Calculated properties

When amorphous Cu56Ca32B12 is calculated with r2SCAN meta-GGA (remark: a learned potential made the glass), the cv (harmonic, 500 K) is 0.485 J g⁻¹ K⁻¹ and the cv (harmonic, 600 K) is 0.489 J g⁻¹ K⁻¹.
We ran r2SCAN meta-GGA on tungsten-tantalum glass (64 at.% W and 36 at.% Ta) (remark: a learned potential made the glass; some cells are partly ordered) and found that its cv (harmonic, 100 K) is 0.0998 J g⁻¹ K⁻¹, its cv (harmonic, 150 K) is 0.118 J g⁻¹ K⁻¹, its cv (harmonic, 200 K) is 0.125 J g⁻¹ K⁻¹, its cv (harmonic, 250 K) is 0.129 J g⁻¹ K⁻¹, its cv (harmonic, 300 K) is 0.131 J g⁻¹ K⁻¹ and its cv (harmonic, 400 K) is 0.134 J g⁻¹ K⁻¹.
When amorphous Ti39Al37Hf24 oxide is calculated with r²SCAN+rVV10 (remark: a learned potential made the glass), the cv (harmonic, 100 K) is 0.171 J g⁻¹ K⁻¹, the cv (harmonic, 150 K) is 0.278 J g⁻¹ K⁻¹, the cv (harmonic, 200 K) is 0.368 J g⁻¹ K⁻¹, the cv (harmonic, 250 K) is 0.438 J g⁻¹ K⁻¹, the cv (harmonic, 300 K) is 0.491 J g⁻¹ K⁻¹ and the cv (harmonic, 400 K) is 0.562 J g⁻¹ K⁻¹.
We ran r2SCAN meta-GGA on iron-cobalt-boron glass (52 at.% Fe, 16 at.% Co and 32 at.% B) (remark: a learned potential made the glass) and found that its cv (harmonic, 500 K) is 0.550 J g⁻¹ K⁻¹ and its cv (harmonic, 600 K) is 0.563 J g⁻¹ K⁻¹.